Task: estimate the r2SCAN meta-GGA result for Sc2NiPt [Amm2].
Answer: enthalpy of formation -0.86 eV per atom

Task: estimate the r2SCAN+rVV10 result for Rb2GeBr6 [Fm-3m].
Answer: distance to the convex hull 0.0 meV per atom, cohesive energy 2.88 eV per atom and crystallographic density Dx 4.29 g/cm^3

Q: What does r2SCAN meta-GGA give for MgNi6Si4 [P-6m2]?
A: The 3d-projected local density of states at the Fermi level per eV per nickel atom is 0.31 and the 3p-projected local density of states at the Fermi level per eV per silicon atom is 0.28.

Q: What does HSE06 hybrid DFT give for Eu3SbBr3 [Pm-3m]?
A: The calculated E_gap is 0.90 eV.

Q: What does r2SCAN+rVV10 give for C8H8Cl2CoN4 [I4122]?
A: The average atomic basin volume of cobalt from Bader analysis is 9.7 Å³, the average atomic basin volume of carbon from Bader analysis is 10.0 Å³, the average atomic basin volume of nitrogen from Bader analysis is 13.1 Å³, the average atomic basin volume of hydrogen from Bader analysis is 5.5 Å³ and the average atomic basin volume of chlorine from Bader analysis is 32.5 Å³.

Q: What does r2SCAN meta-GGA give for Ti2AuGa2 [P4/mbm]?
A: The mean imaginary dielectric constant ε₂ due to interband transitions at wavelengths of 800 to 2500 nm is 31.

Task: estimate the r2SCAN meta-GGA result for SrNiGe [Pnma].
Answer: L* 72, CIE 1976 a* coordinate 1, yellowness (b*) 8 and chroma (C*ab) 8

Task: estimate the HSE06 hybrid DFT result for NiICl4 [C2/c].
Answer: largest unsigned sphere-projected magnetic moment among nickel sites 1.61 μ_B and largest unsigned sphere-projected magnetic moment among iodine sites 0.28 μ_B